Crystal & Symmetry & Case & Method & Remark & Formation energy of the most stable exchange antisite pair [eV] \\
\hline
Ba4Sb3 & I-43d & - & r2SCAN+rVV10 & - & 0.79 \\
NaAlTe2 & I4/mcm, No. 140 & - & DFT (r2SCAN) & - & 2.47 \\
YMgIr & Pnma & - & DFT (r2SCAN) & - & 1.12 \\
Sc2Sb & P4/nmm, No. 129 & elements: metals & DFT (r2SCAN) & - & 4.15 \\
Sc3Co4P4 & Immm, No. 71 & - & DFT (r2SCAN) & - & 3.62 \\
YCu6Si2 & P4/mmm, No. 123 & - & DFT (r2SCAN) & - & 0.46 \\
SrTm2S4 & Pnma, No. 62 & - & DFT (r2SCAN) & - & 1.64 \\
AgHg2GaS4 & I-42m, No. 121 & - & DFT (r2SCAN) & - & 0.21 \\
LaFeSi & P4/nmm, No. 129 & - & DFT (r2SCAN) & - & 2.20 \\
In2AsP & P-4m2, No. 115 & - & DFT (r2SCAN) & - & 3.20 \\
MnSn3 & P-1 & - & DFT (r2SCAN) & another defect is cheaper & 1.14 \\
CoAl5 & I4/mcm & - & DFT (r2SCAN) & - & 2.25 \\
CuSbSe & Pnma, No. 62 & elements: metals & DFT (r2SCAN) & - & 1.29 \\
Ba2InSbTe5 & Pnma, No. 62 & elements: metals & DFT (r2SCAN) & - & 1.26 \\
Fe3CoAl4 & P4/mmm, No. 123 & - & DFT (r2SCAN) & - & 0.33 \\
Ba2BiInS5 & Cmc2_1, No. 36 & - & r2SCAN+rVV10 & - & 0.76 \\